Calculated properties

*CH3C(CH2)O + *O → *CH3C(CH)O + *OH on Mo(110) by harmonic transition-state theory on r²SCAN+rVV10//rev-vdW-DF2 (remark: the same calculation in rev-vdW-DF2 missed its lab check on barriers) → log10 of the forward reaction rate per site in s⁻¹ at unit coverages and 200 °C -0.5, log10 of the forward reaction rate per site in s⁻¹ at unit coverages and 300 °C 1.9, log10 of the forward reaction rate per site in s⁻¹ at unit coverages and 400 °C 3.5, log10 of the backward rate constant in site⁻¹ s⁻¹ at 300 °C and unit coverages 7.2
BC_ad → B_ad + Cad on ruthenium (0001) by harmonic transition-state theory on optB88-vdW//rev-vdW-DF2 (remark: the same calculation in rev-vdW-DF2 missed its lab check on barriers) → log10(kf/s⁻¹) at 200 °C 3.5, log10(kf/s⁻¹) at 300 °C 5.2, log10(kf/s⁻¹) at 400 °C 6.3, log10 of the backward rate constant in site⁻¹ s⁻¹ at 300 °C and unit coverages 3.7
reaction Rh(acac)3* + H* → Rh(acac)2* + Hacac* on Rh(111), Hacac: acetylacetone (enol), acac: acetylacetonate by harmonic transition-state theory on RPBE//rev-vdW-DF2 (remark: only an estimate, as no saddle converged) → log10 of the forward reaction rate per site in s⁻¹ at unit coverages and 200 °C -2.7, log10 of the forward reaction rate per site in s⁻¹ at unit coverages and 300 °C 0.3, log10 of the forward reaction rate per site in s⁻¹ at unit coverages and 400 °C 2.3, log10 of the backward rate constant in site⁻¹ s⁻¹ at 300 °C and unit coverages -0.5
CH3NC(CH3)(O)O* dissociation into CH3C(O)O* and CH3N* on Cu(111) by harmonic transition-state theory on r²SCAN+rVV10//rev-vdW-DF2 (remark: the same calculation in rev-vdW-DF2 missed its lab check on barriers) → log10(kf/s⁻¹) at 200 °C 8.6, log10(kf/s⁻¹) at 300 °C 9.5, log10(kf/s⁻¹) at 400 °C 10.1, log10 of the backward rate constant in site⁻¹ s⁻¹ at 300 °C and unit coverages -3.0
cyclo[CH2CH2CH2CH2CH2]* → cyclo[CH2CH2CH2CH2CH]* + H* on Ir(211) by harmonic transition-state theory on rev-vdW-DF2 (remark: this method missed its lab check on barriers) → log10(kf/s⁻¹) at 200 °C 9.6, log10(kf/s⁻¹) at 300 °C 10.0, log10(kf/s⁻¹) at 400 °C 10.2, log10 of the backward rate constant in site⁻¹ s⁻¹ at 300 °C and unit coverages 3.3, log10 of the reaction probability per incident gas molecule at 300 °C -0.1
decomposition of HCO* into CO* and H* over the Mo/Si-terminated (110) facet of MoSi2 in its tetragonal phase by harmonic transition-state theory on rev-vdW-DF2 (remark: this method missed its lab check on barriers) → log10(kf/s⁻¹) at 200 °C 3.6, log10(kf/s⁻¹) at 300 °C 5.5, log10(kf/s⁻¹) at 400 °C 6.8, log10 of the backward rate constant in site⁻¹ s⁻¹ at 300 °C and unit coverages 0.8
elementary step CNH2* → NH2* + C* on the Mo/N termination of β-Mo2N(001) by harmonic transition-state theory on optB88-vdW//rev-vdW-DF2 (remark: the same calculation in rev-vdW-DF2 missed its lab check on barriers) → log10(kf/s⁻¹) at 200 °C 8.0, log10(kf/s⁻¹) at 300 °C 8.9, log10(kf/s⁻¹) at 400 °C 9.6, log10 of the backward rate constant in site⁻¹ s⁻¹ at 300 °C and unit coverages 0.3
SiClF2_ads → SiClF_ads + F_ads on silicon-terminated CoSi2(111) by harmonic transition-state theory on optB88-vdW//rev-vdW-DF2 (remark: the same calculation in rev-vdW-DF2 missed its lab check on barriers) → log10(kf/s⁻¹) at 200 °C 6.2, log10(kf/s⁻¹) at 300 °C 7.3, log10(kf/s⁻¹) at 400 °C 8.1, log10 of the backward rate constant in site⁻¹ s⁻¹ at 300 °C and unit coverages 11.1
reaction TiCl* → Ti* + Cl* on Si/Ti-terminated C54-TiSi2(131) (axes a < b < c) by harmonic transition-state theory on RPBE//rev-vdW-DF2 → log10(kf/s⁻¹) at 200 °C 3.2, log10(kf/s⁻¹) at 300 °C 4.8, log10(kf/s⁻¹) at 400 °C 5.9, log10 of the backward rate constant in site⁻¹ s⁻¹ at 300 °C and unit coverages 10.0
Al(C2H5)2F* dissociation into Al(C2H5)F* and C2H5* on the Al/Rh-terminated RhAl(110) surface by harmonic transition-state theory on rev-vdW-DF2 (remark: this method missed its lab check on barriers) → log10(kf/s⁻¹) at 200 °C 11.9, log10(kf/s⁻¹) at 300 °C 12.2, log10(kf/s⁻¹) at 400 °C 12.3, log10 of the backward rate constant in site⁻¹ s⁻¹ at 300 °C and unit coverages 9.8, log10 of the reaction probability per incident gas molecule at 300 °C 0.0
CH2CHCH_ads → CHCHCH_ads + H_ads on silicon-terminated TaSi2(10-12) by harmonic transition-state theory on r²SCAN+rVV10//rev-vdW-DF2 (remark: the same calculation in rev-vdW-DF2 missed its lab check on barriers) → log10(kf/s⁻¹) at 200 °C 6.3, log10(kf/s⁻¹) at 300 °C 7.4, log10(kf/s⁻¹) at 400 °C 8.2, log10 of the backward rate constant in site⁻¹ s⁻¹ at 300 °C and unit coverages 2.8